| formula | space group | system | functional | remark | result |
|---|---|---|---|---|---|
| nickeline (NiAs) | P63/mmc | at 10 GPa | PBEsol | doubtful | Fermi velocity averaged over the Fermi surface 5.814 10⁵ m/s |
| B11 TiAg | P4/nmm | (001)-plane biaxial strain: +3% | PBE+rVV10L | doubtful | Fermi velocity averaged over the Fermi surface 3.019 10⁵ m/s; E(ε) − E(0) 13.29 meV/atom |
| alpha-elemental gallium | - | pressure: 5 GPa | PBE | doubtful | Fermi velocity averaged over the Fermi surface 7.949 10⁵ m/s |
| L12 LaPd3 | Pm-3m | -3.6% biaxial strain in the (001) plane, other dimensions held | PBEsol | - | Fermi velocity averaged over the Fermi surface 7.488 10⁵ m/s; polarization-averaged intraband plasma energy 4.781 eV; Drude plasma frequency for light polarized in the basal plane 4.748 eV; intraband plasma energy for polarisation parallel to the c axis 4.845 eV; mean ρ<sub>0</sub> × λ over crystal directions 18.02 10⁻¹⁶ Ω m²; ab-plane ρ × λ 18.28 10⁻¹⁶ Ω m² |